Task: estimate the DFT-LDA result for Au7Ge (space group Fm-3m).
Answer: DOS within ~0.2 eV of EF 0.275 states/eV per atom

Task: estimate the OFR2 result for trigonal Cu2InSb2 (space group P-3m1, No. 164) (lattice fixed to that of Zn2InSb2).
Answer: DOS within ~0.2 eV of EF 0.471 states/eV per atom

Q: What does r2SCAN+SOC give for tetragonal ScSnTe (space group P4/nmm, No. 129) (P = 2 GPa)?
A: The DOS within ~0.2 eV of EF is 0.458 states/eV per atom.

Q: What does GGA-PBEsol give for orthorhombic InAl2NAs2 (space group Imm2, No. 44)?
A: The DOS within ~0.2 eV of EF is 0.015 states/eV per atom, the shear modulus (VRH average) is 42.85 GPa, the isotropic Young's modulus in the Voigt–Reuss–Hill (VRH) scheme is 110.4 GPa, the Voigt-Reuss-Hill Poisson ratio ν_VRH is 0.288, the isotropic aggregate VP is 5.533 km s⁻¹ and the vt (polycrystal) is 3.019 km s⁻¹.

Q: What does HSE06 hybrid DFT give for InGa3P3Bi (space group R3m)?
A: The DOS within ~0.2 eV of EF is 0.253 states/eV per atom.

Task: estimate the r2SCAN meta-GGA result for Fe5Ga (space group Cmmm) (+0.8% biaxial strain in the (001) plane).
Answer: DOS within ~0.2 eV of EF 0.544 states/eV per atom, spin polarisation in the vicinity of the Fermi level -34.48 %, maximum site-projected spin moment 2.821 Bohr magnetons, strain energy 0.674 meV atom⁻¹ and ⟨σ∥⟩ (tension positive) 1.057 GPa

Task: estimate the HISS result for cubic BaSrCuAg (space group F-43m, No. 216).
Answer: DOS within ~0.2 eV of EF 0.726 states/eV per atom, average electron speed at the Fermi level 5.261 10⁵ m/s, shear modulus (VRH average) 12.77 GPa, isotropic Young's modulus in the Voigt–Reuss–Hill (VRH) scheme 32.45 GPa, elastic tensor component C11 42.42 GPa and elastic tensor component C12 14.18 GPa

Q: What does BEEF-vdW give for 3R-NbSe2 (space group R3m) (-0.5% biaxial strain in the (0001) plane)?
A: The DOS within ~0.2 eV of EF is 0.951 states/eV per atom, the average electron speed at the Fermi level is 2.198 10⁵ m/s, the strain energy is 0.731 meV atom⁻¹ and the ⟨σ∥⟩ (tension positive) is -0.866 GPa.

Task: estimate the r2SCAN meta-GGA result for BaAg2PtAu (space group I4mm).
Answer: DOS within ~0.2 eV of EF 0.320 states/eV per atom, Drude ħω_p (rms average over x, y and z) 4.401 eV, in-plane Drude plasma frequency 3.976 eV, unscreened plasma frequency along c 5.147 eV, product of resistivity and electron mean free path, averaged over directions 19.34 10⁻¹⁶ Ω m² and ρ0λ within the basal plane 25.04 10⁻¹⁶ Ω m²

Task: estimate the r2SCAN-L result for trigonal Hf2TiTe6 (space group P-3m1, No. 164) ((0001)-plane biaxial strain: +2%, cell clamped out of plane).
Answer: DOS within ~0.2 eV of EF 0.282 states/eV per atom

Task: estimate the PBEsol+D3(BJ) result for tetragonal AuCu5Sn2 (space group I4/mmm, No. 139).
Answer: DOS within ~0.2 eV of EF 0.289 states/eV per atom

Task: estimate the BLYP result for orthorhombic Cr2FeAl (space group Pmmm, No. 47) (under biaxial strain of +2.4% in the (001) plane) (remark: doubtful).
Answer: DOS within ~0.2 eV of EF 0.893 states/eV per atom, average electron speed at the Fermi level 2.069 10⁵ m/s, spin polarisation in the vicinity of the Fermi level -80.26 % and maximum site-projected spin moment 1.835 Bohr magnetons

Task: estimate the rSCAN result for trigonal ordered GeS1.5Te0.5 (space group P3m1, No. 156).
Answer: DOS within ~0.2 eV of EF 0.345 states/eV per atom

Task: estimate the MS-PBEl result for trigonal Sn5C (space group P3m1, No. 156).
Answer: DOS within ~0.2 eV of EF 0.278 states/eV per atom

Q: What does GGA-PBEsol give for Mg2Cu3S4Te (space group R3m) (+3% uniaxial strain along [0001], other dimensions held)?
A: The DOS within ~0.2 eV of EF is 0.619 states/eV per atom, the strain energy is 6.154 meV atom⁻¹ and the tension-positive uniaxial stress is 3.165 GPa.

Task: estimate the DFT-LDA result for hexagonal TaNiCo (space group P63/mmc, No. 194).
Answer: DOS within ~0.2 eV of EF 0.765 states/eV per atom

Q: What does LDA+SOC give for monoclinic Pt3Ni2 (space group C2/m, No. 12)?
A: The DOS within ~0.2 eV of EF is 1.853 states/eV per atom, the maximum site-projected spin moment is 0.365 Bohr magnetons and the maximum absolute local orbital moment is 0.036 Bohr magnetons.

Q: What does AM05 give for trigonal TaPd2P2 (space group P-3m1, No. 164) (lattice fixed to that of ZrPd2P2)?
A: The DOS within ~0.2 eV of EF is 0.514 states/eV per atom.

Task: estimate the r2SCAN+SOC result for MgScCu4 (space group F-43m).
Answer: DOS within ~0.2 eV of EF 0.488 states/eV per atom

Task: estimate the TM result for trigonal Fe2Si (diiron silicide) (space group P-3m1, No. 164).
Answer: DOS within ~0.2 eV of EF 0.445 states/eV per atom, spin polarisation in the vicinity of the Fermi level 84.05 % and maximum site-projected spin moment 2.578 Bohr magnetons

Task: estimate the r2SCAN+SOC result for tetragonal SrYZn (space group I4/mmm, No. 139).
Answer: DOS within ~0.2 eV of EF 1.375 states/eV per atom

Q: What does r2SCAN meta-GGA give for tetragonal BaCuSn3 (space group I4mm, No. 107)?
A: The DOS within ~0.2 eV of EF is 0.242 states/eV per atom, the Drude ħω_p (rms average over x, y and z) is 4.672 eV, the in-plane Drude plasma frequency is 5.521 eV, the unscreened plasma frequency along c is 2.127 eV, the product of resistivity and electron mean free path, averaged over directions is 23.23 10⁻¹⁶ Ω m² and the ρ0λ within the basal plane is 17.12 10⁻¹⁶ Ω m².

Task: estimate the HSE06 hybrid DFT result for Hf4NiAl (space group I422).
Answer: DOS within ~0.2 eV of EF 0.805 states/eV per atom

Q: What does GGA-PBEsol give for tetragonal MgSc2Ir (space group P4/mmm, No. 123) (lattice fixed to that of MgSc2Ni)?
A: The DOS within ~0.2 eV of EF is 0.740 states/eV per atom, the Drude ħω_p (rms average over x, y and z) is 3.554 eV, the in-plane Drude plasma frequency is 3.979 eV, the unscreened plasma frequency along c is 2.495 eV, the product of resistivity and electron mean free path, averaged over directions is 14.05 10⁻¹⁶ Ω m² and the ρ0λ within the basal plane is 11.69 10⁻¹⁶ Ω m².